- HgZnSn2Sb4 in C2, no. 5: r²SCAN average volume per atom 33.2 Å3/atom
- NpSi2 in C2/c, +3.6% uniaxial strain along [010]: GGA-PBEsol net magnetic moment μ 0.00 μ_B/atom
- RbCN in R3m, no. 160: PET-OMat-S (machine-learned potential) average volume per atom 23.2 Å3/atom
- Sr3Hg2P4 in C2/m, no. 12, under biaxial strain of +2% in the (010) plane: r²SCAN a 16.50 Å, cell length b 4.339 Å, unit cell dimension c 6.953 Å, theoretical density 5.683 g/cm3, ⟨dNN⟩ 2.712 Å, minimum first-shell distance around P 2.241 Å
- Sr2PdPtAu2Al4 in Amm2, no. 38: PET-OMat-S (machine-learned potential) average volume per atom 21.2 Å3/atom
- Ni3Pd in I4/mmm, no. 139, spin-polarized, FM: HSE calculated band gap 0.00 eV
- C16H2Br2F10N4 in P-1, no. 2, at 2 GPa: rVV10 (remark: doubtful) CBM effective mass 4.66 m_e
- Pb3Mg2S5 in C2/m, no. 12: SevenNet-l3i5 (machine-learned potential) (remark: without LO-TO splitting) highest Γ-point phonon frequency 271 cm^-1
- Ga6PAs5 in C2, no. 5: DFT-LDA orientationally averaged effective hole mass (harmonic average) 0.063 m_e
- ScHfIrCo in F-43m, no. 216: r²SCAN DOS within ~0.2 eV of EF 0.313 states/eV per atom, average electron speed at the Fermi level 5.109 10⁵ m/s, spin polarization around the Fermi energy 69.33 %, max. atomic spin moment ms 1.441 μ_B
- AgSbO2 in R-3m, no. 166: r²SCAN average volume per atom 15.5 Å3/atom
- Sr2Y2O5 in P4/mmm, no. 123: HISS (remark: doubtful) orientationally averaged effective hole mass (harmonic average) 1.225 m_e
- WIr2Co in Amm2: vdW-DF2 DOS within ~0.2 eV of EF 0.678 states/eV per atom, spin polarization around the Fermi energy 5.42 %, max. atomic spin moment ms 0.692 μ_B
- HfTe in P-6m2, no. 187: GGA-PBEsol average volume per atom 22.7 Å3/atom
- CsMgIrCl6 in P312, no. 149: PBEsol+SOC (remark: doubtful) CBM effective mass 4.20 m_e
- Pd4In3 in I4/mmm, no. 139, fixed Ag4In3 cell: r²SCAN (remark: doubtful) DOS within ~0.2 eV of EF 0.398 states/eV per atom
- Li3NpS4 in Fmmm, no. 69: GGA-PBEsol theoretical density 4.491 g/cm3, ⟨dNN⟩ 2.537 Å, a 7.413 Å, cell length b 10.23 Å, unit cell dimension c 15.06 Å, mean bond length between the S site and its 6 nearest neighbours 2.614 Å
- Rb2CsNbO4 in I-42m, +3% shear strain between [001] and [100]: M06-SX calculated lowest direct bandgap 5.030 eV
- strontium hafnium selenide (SrHfSe3) in Cmcm, no. 63: GGA-PBEsol orientationally averaged effective hole mass (harmonic average) 0.381 m_e
- Ni4AuIn in C2/m, at 5 GPa: WC DOS within ~0.2 eV of EF 1.203 states/eV per atom
- Cu3NbS3Se in R3m: r²SCAN heat of formation -0.71 eV atom⁻¹
- CoAl6Ge2 in P-6, -4.5% uniaxial strain along [11-20]: r²SCAN average volume per atom 16.2 Å3/atom
- PtAu8 in I4/mmm, no. 139: r²SCAN elastic stiffness constant C33 180.2 GPa, elastic stiffness constant C44 37.53 GPa, Voigt-Reuss-Hill Poisson ratio ν_VRH 0.433, longitudinal sound speed in the polycrystalline material 3.221 km s⁻¹, transverse wave speed cT in a polycrystalline solid 1.110 km s⁻¹, elastic Debye temperature θD 145.5 K
- Pb3CdTe4 in R-3m, no. 166: HLE17 calculated lowest direct bandgap 1.361 eV
- Cs2RuCl5Br in I4mm, no. 107, uniaxial strain ∥ [100]: +1.5%, transverse dimensions constant: PET-OMat-S (machine-learned potential) strain energy Es 0.383 meV atom⁻¹, uniaxial stress σ (positive in tension) 0.236 GPa
- MgCdHg2Se4 in P3m1, no. 156: r²SCAN average volume per atom 28.6 Å3/atom
- germanium selenide (GeSe) in P63/mmc, no. 194, under biaxial strain of +2.4% in the (10-10) plane: HSE DOS within ~0.2 eV of EF 0.057 states/eV per atom, strain energy Es 8.539 meV atom⁻¹, mean in-plane stress σ∥ (positive = tensile) 2.462 GPa
- HfAgSi2 in P4/nmm, no. 129: GGA-PBEsol bulk modulus K 136 GPa
- WCo2Pt in I-4m2, no. 119, ferromagnetic (100) planes stacked antiferromagnetically: GGA-PBEsol average volume per atom 12.5 Å3/atom
- KSc2I6 in P-31m, no. 162: PET-OMat-S (machine-learned potential) bulk modulus K 10 GPa
- Pb2Cr3As2O2 in I-4m2: GGA-PBEsol net magnetic moment μ 0.38 μ_B/atom
- TiPtS3Se in Pm, no. 6: r2SCAN+rVV10 orientationally averaged effective hole mass (harmonic average) 0.830 m_e, polycrystalline shear modulus in the Voigt-Reuss-Hill approximation 25.14 GPa, modulus of elasticity (Hill average) 62.68 GPa, Voigt-Reuss-Hill Poisson ratio ν_VRH 0.247